Simulation summary

compound & system & theory & remark & root-mean-square deviation of the formation energy from its site average, charge +2 [eV] & root-mean-square deviation of the formation energy from its site average, charge 0 [eV] \\
\hline
an O vacancy holding two H in amorphous InGaZnO4 of low density (5.24 g/cm³) & Fermi level at the conduction band minimum, against ½O2 and ½H2 & DD-PBE0 & a learned potential made the glass; not checked against measurements & 0.29 & 0.32 \\